Computed values

Compound & Space group & Case & Theory & Remark & Electron affinity [eV] & measured \\
\hline
orthorhombic KNaTe(001) surface & No. 62 & 18.5 Å thin film & DFT (LDA) & - & 2.03 & - \\
monoclinic ordered Hf$_{0.5}$Zr$_{0.5}$O$_{2}$(010) surface & No. 14 & 9.8 Å thin film & DFT-r2SCAN & - & 3.45 & - \\
tetragonal GeSc$_{2}$Te$_{4}$(100) surface & No. 119 & 5.8 Å thin film & DFT-PBEsol & - & 4.28 & - \\
monoclinic Sn$_{3}$V$_{2}$O$_{8}$ & No. 5 & 2D form, 1 layer thick & rev-vdW-DF2 & - & 3.60 & - \\
rhombohedral NiSnAs$_{2}$(11$\bar{2}$0) surface & No. 160 & 6.0 Å thin film & DFT-PBE & - & 4.46 & - \\
2H-Ge(10$\bar{1}$0) surface & - & H-terminated 13.8 Å slab & LAK & - & 3.35 & - \\
beta-GaSe & P63/mmc & sheet, 1 layer & PBEsol+D3(BJ) & - & 3.61 & GaSe (phase not stated): electron affinity 3.35 eV \\
monoclinic Bi$_{3}$SbTe$_{6}$ & No. 8 & 2D form, 2-layer stack & HSE06@PBE & - & 4.20 & - \\
BaFI & - & 2D form & DFT-PBE & - & 2.20 & - \\
WMoSe4 & C2/m & sheet, 1 layer & r2SCAN+D3(BJ) & - & 3.83 & - \\
trigonal ordered GaP$_{0.5}$Sb$_{0.5}$(11$\bar{2}$0) surface & No. 156 & 8.1 Å thin film & DFT-r2SCAN & - & 3.86 & - \\
SnPbGe$_{6}$S$_{3}$Se$_{5}$ & - & 2D form & DFT-HSE06 & doubtful & 3.49 & - \\